First-principles data

SnPb2SrTe4 [P4/mmm] by PBEsol (remark: doubtful) => mean electronic relative permittivity 24.17, long-wavelength refractive index (mean over directions) 4.916